Computed values

Hf3ZrSn4S16 [P2/m]; r2SCAN; energy of formation: -1.10 eV/atom
CrBr2Cl, sheet; PW91; largest spin moment on one atom: 3.098 μB
(11-20) InAlPAs surface [R3m], t_film = 6.1 Å; HSE06@PBE; calculated smallest direct gap: 1.236 eV
Y3ScIn4Al4N12 [P3m1]; SevenNet-0+D3(BJ) (machine-learned potential); elastic Debye temperature: 504.3 K